Computed values

compound & symmetry & case & theory & remark & result & lab value \\
\hline
trigonal Lu2Ge2Se5 & P-3m1, No. 164 & - & r2SCAN+D4 & - & magnetic moment 0.00 μB per atom & - \\
monoclinic Li5Ag5Sc6In4O20 & C2/m, No. 12 & - & r2SCAN meta-GGA & - & density 5.49 g/cm³; energy above competing phases 52 meV/atom; cohesive energy 5.14 eV/atom & - \\
rhombohedral Cu15Sn16I & R-3m, No. 166 & - & r2SCAN+rVV10 & - & density 8.00 g/cm³; energy above competing phases 35 meV/atom; cohesive energy 3.72 eV/atom; states at Fermi level 0.33 per eV per atom & - \\
Ta2HS & P4/nmm & - & r2SCAN+rVV10 & - & shear modulus 65 GPa; Young's modulus 169 GPa & - \\
MoAl2 & P6222 & - & r2SCAN meta-GGA & - & calculated band gap 0.00 eV & MoAl2 (phase not stated): band gap 0 eV (metallic, no gap) \\
HfAuGa & P-6m2 & neutral Ga vacancy & r2SCAN meta-GGA & - & change of the net moment by a vacancy 0.00 μB & - \\
tetragonal LuScPd & I4_1/amd, No. 141 & - & r2SCAN meta-GGA & - & volume 21.3 Å³ per atom & - \\
orthorhombic NaSr4GaAs2Te3 & Cccm, No. 66 & - & r2SCAN+rVV10 & - & volume 31.6 Å³ per atom & - \\
(101)-oriented tetragonal Ti5Si4 surface & P4_12_12, No. 92 & - & r2SCAN meta-GGA & - & work function 4.58 eV & - \\
Ni2ZnGe3 & Pn-3m & - & r2SCAN meta-GGA & - & calculated band gap 0.00 eV & - \\
(100)-oriented cubic RbLaTi2O6 surface & Pm-3m, No. 221 & - & r2SCAN+rVV10 & may be polar & surface energy 1.18 J/m² & - \\
rhombohedral CoGaAl2O6 & R3, No. 146 & - & r2SCAN meta-GGA & - & shear modulus 144 GPa; Young's modulus 363 GPa & - \\
Na2Sn(PO4)2 & P-3 & - & r2SCAN meta-GGA & - & formation energy -2.32 eV per atom & - \\
hexagonal KHf3N4 & P6_3mc, No. 186 & nonmagnetic calculation & r2SCAN meta-GGA & - & shear modulus 84.2 GPa; Young's modulus 215 GPa & - \\
(001)-oriented orthorhombic CsCa3Ge4 surface & Pmmn, No. 59 & - & r2SCAN meta-GGA & - & surface energy 0.05 J/m² & - \\
(110)-oriented tetragonal CsCuWTe4 surface & I-4, No. 82 & - & r2SCAN+rVV10 & - & surface energy 0.26 J/m² & - \\
orthorhombic Zr2IrAu3 & Amm2, No. 38 & - & r2SCAN meta-GGA & - & magnetic moment 0.00 μB per atom & - \\
orthorhombic Mn2Co3Ga & Cmmm, No. 65 & - & r2SCAN meta-GGA & - & bulk modulus 165 GPa & - \\
Ti2Ge2SbTe & P4/nmm & - & r2SCAN meta-GGA & - & formation energy -0.53 eV per atom & - \\
orthorhombic ZnAlON & Pmn2_1, No. 31 & - & HSE06 hybrid DFT & - & calculated band gap 3.60 eV & - \\
NbMoS & P4/nmm & - & r2SCAN+rVV10 & - & magnetic moment 0.00 μB per atom & - \\
(001)-oriented tetragonal Lu2Zn4ThO4S5 surface & I-4m2, No. 119 & - & r2SCAN meta-GGA & - & surface energy 0.74 J/m² & - \\
H-LaBO3 & - & - & r2SCAN+rVV10 & - & magnetic moment 0.00 μB per atom & - \\
ZnAl2O4 spinel & Fd-3m & - & HSE06 hybrid DFT & - & calculated band gap 6.05 eV & - \\